With a dielectric-dependent hybrid + spin-orbit coupling, we obtain for the AgTaO3/NaSbO3 interface (substrate: SrTiO3(001)) a band offset VBM(first layer) − VBM(second layer) of 1.32 eV, a calculated energy gap of the first layer of 3.28 eV and a calculated energy gap of the second layer of 3.31 eV.
Calculations on the Ca0.5Sr0.5TiO3/CaTiO3 interface (substrate: AgNbO3(001)) with a dielectric-dependent hybrid + spin-orbit coupling yield a band offset VBM(first layer) − VBM(second layer) of 0.136 eV, a calculated energy gap of the first layer of 3.63 eV and a calculated energy gap of the second layer of 3.79 eV.
Calculations on Ge/In0.0625Al0.8125Ga0.125As0.1875P0.8125 on Ge(110) with HSE06 + spin-orbit coupling yield a band offset VBM(first layer) − VBM(second layer) of 1.36 eV, a calculated energy gap of the first layer of 0.716 eV and a calculated energy gap of the second layer of 2.04 eV.
With a dielectric-dependent hybrid + spin-orbit coupling, we obtain for NaSbO3/NaTaO3 on SrTiO3(001) a band offset VBM(first layer) − VBM(second layer) of -0.369 eV, a calculated energy gap of the first layer of 3.32 eV and a calculated energy gap of the second layer of 4.46 eV.
Calculations on the SrHf0.75Zr0.25O3/SrTi0.75Hf0.25O3 interface (substrate: PbHf0.25Ti0.75O3(001)) with a dielectric-dependent hybrid + spin-orbit coupling yield a band offset VBM(first layer) − VBM(second layer) of -0.472 eV, a calculated energy gap of the first layer of 6.16 eV and a calculated energy gap of the second layer of 3.70 eV.
With a dielectric-dependent hybrid + spin-orbit coupling, we obtain for the β-Ga2O3/β-In0.25Al0.75GaO3 interface (substrate: β-Al1.25Ga0.75O3(010)) (remark: this method failed a lab check: barrier for holes) a band offset VBM(first layer) − VBM(second layer) of -0.0916 eV.
With HSE06 + spin-orbit coupling, we obtain for the InP/Cd0.375Zn0.625Se interface (substrate: InP(110)) a band offset VBM(first layer) − VBM(second layer) of 0.407 eV, a calculated energy gap of the first layer of 1.38 eV and a calculated energy gap of the second layer of 1.76 eV.
Calculations on the β-Ga1.25Al0.75O3/β-Ga1.75In0.25O3 interface (substrate: β-Ga2O3(−201)) with a dielectric-dependent hybrid + spin-orbit coupling (remark: this method failed a lab check: barrier for holes) yield a band offset VBM(first layer) − VBM(second layer) of -0.243 eV.
With HSE06 + spin-orbit coupling, we obtain for the Ga0.5Al0.5N/Ga0.375Al0.625N interface (substrate: AlN(0001)) (remark: this method failed a lab check: barrier for holes) a band offset VBM(first layer) − VBM(second layer) of 0.155 eV.
With a dielectric-dependent hybrid + spin-orbit coupling, we obtain for the Ca0.5Sr0.5SnO3/Ag0.5K0.5TaO3 interface (substrate: Ca0.5Sr0.5SnO3(001)) a band offset VBM(first layer) − VBM(second layer) of -0.859 eV, a calculated energy gap of the first layer of 4.62 eV and a calculated energy gap of the second layer of 3.57 eV.
Calculations on the Pb0.5Sr0.5SnO3/SrTi0.25Hf0.75O3 interface (substrate: K0.5Ag0.5Ta0.5Nb0.5O3(001)) with a dielectric-dependent hybrid + spin-orbit coupling yield a band offset VBM(first layer) − VBM(second layer) of 0.720 eV, a calculated energy gap of the first layer of 3.39 eV and a calculated energy gap of the second layer of 4.96 eV.
Calculations on the β-Ga1.5In0.5O3/β-Al0.25In0.25Ga1.5O3 interface (substrate: β-Ga1.5In0.5O3(−201)) with a dielectric-dependent hybrid + spin-orbit coupling (remark: this method failed a lab check: barrier for holes) yield a band offset VBM(first layer) − VBM(second layer) of 0.0955 eV.
Calculations on GaN/In0.125Al0.125Ga0.75N on GaN(10−10) with HSE06 + spin-orbit coupling (remark: this method failed a lab check: barrier for holes) yield a band offset VBM(first layer) − VBM(second layer) of -0.0714 eV.
Calculations on GaP0.75Sb0.25/GaP on GaP0.75Sb0.25(001) with HSE06 + spin-orbit coupling yield a band offset VBM(first layer) − VBM(second layer) of 0.396 eV, a calculated energy gap of the first layer of 1.57 eV and a calculated energy gap of the second layer of 1.74 eV.
Calculations on the β-Ga1.75Al0.25O3/β-Ga1.75In0.25O3 interface (substrate: β-Ga2O3(001)) with a dielectric-dependent hybrid + spin-orbit coupling (remark: this method failed a lab check: barrier for holes) yield a band offset VBM(first layer) − VBM(second layer) of -0.00738 eV.
With HSE06 + spin-orbit coupling, we obtain for the AlP/ZnSe interface (substrate: GaAs0.5P0.5(110)) a band offset VBM(first layer) − VBM(second layer) of -0.0713 eV, a calculated energy gap of the first layer of 2.17 eV and a calculated energy gap of the second layer of 2.33 eV.
With HSE06 + spin-orbit coupling, we obtain for the Ga0.1875In0.8125P/Cd0.875Mg0.125S0.8125Te0.1875 interface (substrate: InP(110)) a band offset VBM(first layer) − VBM(second layer) of 0.515 eV, a calculated energy gap of the first layer of 1.31 eV and a calculated energy gap of the second layer of 1.78 eV.
With a dielectric-dependent hybrid + spin-orbit coupling, we obtain for the β-Al0.25In0.5Ga1.25O3/β-Ga1.75In0.25O3 interface (substrate: β-In0.5Ga1.5O3(001)) (remark: this method failed a lab check: barrier for holes) a band offset VBM(first layer) − VBM(second layer) of 0.104 eV.
With HSE06 + spin-orbit coupling, we obtain for CdTe/InSb on In0.75Al0.25Sb(110) a band offset VBM(first layer) − VBM(second layer) of -0.743 eV and a calculated energy gap of the first layer of 1.26 eV. Experiment gives the interface of InSb with CdTe a valence band offset of 0.87 eV (in size, (100) face, room temperature deposit, not ordered, abrupt interface, soft X-ray photoemission).
With HSE06 + spin-orbit coupling, we obtain for the InP0.625As0.375/Cd0.5Hg0.5Se interface (substrate: GaSb(110)) a band offset VBM(first layer) − VBM(second layer) of 0.244 eV, a calculated energy gap of the first layer of 0.579 eV and a calculated energy gap of the second layer of 0.515 eV.
With HSE06 + spin-orbit coupling, we obtain for the InAs/In0.5625Ga0.4375As0.125P0.5625Sb0.3125 interface (substrate: GaSb(001)) a band offset VBM(first layer) − VBM(second layer) of -0.249 eV and a calculated energy gap of the first layer of 0.263 eV.
Calculations on the CdS/In0.25Al0.4375Ga0.3125As0.25P0.3125Sb0.4375 interface (substrate: CdS(110)) with HSE06 + spin-orbit coupling yield a band offset VBM(first layer) − VBM(second layer) of -1.61 eV, a calculated energy gap of the first layer of 2.11 eV and a calculated energy gap of the second layer of 1.40 eV.
With a dielectric-dependent hybrid + spin-orbit coupling, we obtain for the KTaO3/BaTiO3 interface (substrate: Ba0.5Pb0.5Sn0.25Ti0.75O3(001)) a band offset VBM(first layer) − VBM(second layer) of -0.375 eV, a calculated energy gap of the first layer of 3.75 eV and a calculated energy gap of the second layer of 3.18 eV.
Calculations on the β-Al0.5In0.25Ga1.25O3/β-Ga1.25Al0.75O3 interface (substrate: β-Ga2O3(001)) with a dielectric-dependent hybrid + spin-orbit coupling (remark: this method failed a lab check: barrier for holes) yield a band offset VBM(first layer) − VBM(second layer) of 0.103 eV.
Calculations on the SrZrO3/SrSnO3 interface (substrate: SrZrO3(001)) with a dielectric-dependent hybrid + spin-orbit coupling yield a band offset VBM(first layer) − VBM(second layer) of 0.0692 eV, a calculated energy gap of the first layer of 5.93 eV and a calculated energy gap of the second layer of 4.02 eV.
With a dielectric-dependent hybrid + spin-orbit coupling, we obtain for the β-AlGaO3/β-Ga0.5Al1.5O3 interface (substrate: β-AlGaO3(−201)) (remark: this method failed a lab check: barrier for holes) a band offset VBM(first layer) − VBM(second layer) of 0.203 eV.
Calculations on the KTaO3/LaGa0.75Al0.25O3 interface (substrate: SrTiO3(001)) with a dielectric-dependent hybrid + spin-orbit coupling yield a band offset VBM(first layer) − VBM(second layer) of -0.227 eV, a calculated energy gap of the first layer of 3.85 eV and a calculated energy gap of the second layer of 5.95 eV.
Calculations on the Pb0.5Ba0.5SnO3/La0.5Bi0.5In0.25Lu0.75O3 interface (substrate: SrZrO3(001)) with a dielectric-dependent hybrid + spin-orbit coupling yield a band offset VBM(first layer) − VBM(second layer) of -0.881 eV, a calculated energy gap of the first layer of 3.02 eV and a calculated energy gap of the second layer of 4.02 eV.
With HSE06 + spin-orbit coupling, we obtain for the Ge/Zn0.25Cd0.625Mg0.125S interface (substrate: Ge(110)) a band offset VBM(first layer) − VBM(second layer) of 2.11 eV, a calculated energy gap of the first layer of 0.716 eV and a calculated energy gap of the second layer of 2.55 eV.
With a dielectric-dependent hybrid + spin-orbit coupling, we obtain for BiAl0.75Lu0.25O3/AgNbO3 on BiAl0.75Lu0.25O3(001) a band offset VBM(first layer) − VBM(second layer) of -0.131 eV, a calculated energy gap of the first layer of 3.15 eV and a calculated energy gap of the second layer of 2.08 eV.
Calculations on Al0.375Ga0.625As0.8125P0.1875/Hg0.125Zn0.125Mg0.75S0.6875Se0.3125 on GaAs(110) with HSE06 + spin-orbit coupling yield a band offset VBM(first layer) − VBM(second layer) of 1.65 eV, a calculated energy gap of the first layer of 1.93 eV and a calculated energy gap of the second layer of 2.99 eV.
Calculations on the In0.0625Al0.1875Ga0.75N/Ga0.9375Al0.0625N interface (substrate: GaN(0001)) with HSE06 + spin-orbit coupling (remark: this method failed a lab check: barrier for holes) yield a band offset VBM(first layer) − VBM(second layer) of -0.00210 eV.